[r2SCAN+rVV10] BiMg3Al5Te9 (P1): energy above the lowest-energy combination of other phases = 40 meV atom⁻¹
[r2SCAN meta-GGA] PtTa7B8 (Pmmn): energy above the lowest-energy combination of other phases = 9 meV atom⁻¹, cohesive energy Ec = 7.76 eV/atom, DOS at EF = 0.24 per eV per atom
[r2SCAN meta-GGA] WB (tungsten monoboride) (Pnma): energy above the lowest-energy combination of other phases = 34 meV atom⁻¹, DOS at EF = 0.41 per eV per atom
[r2SCAN+U+rVV10] VSbO5 (P212121): energy above the lowest-energy combination of other phases = -13 meV atom⁻¹
[r2SCAN meta-GGA] NdPaO4 (P4/mmm): energy above the lowest-energy combination of other phases = 28 meV atom⁻¹
[r2SCAN meta-GGA] ZnMg2N2 (I4/mmm): energy above the lowest-energy combination of other phases = -17 meV atom⁻¹
[r2SCAN+rVV10] K12Cd6Te11 (Cm): energy above the lowest-energy combination of other phases = 45 meV atom⁻¹
[r2SCAN meta-GGA] Ru4Tc4WTi4Sc3 (Fm-3m): energy above the lowest-energy combination of other phases = 100 meV atom⁻¹, DOS at EF = 0.83 per eV per atom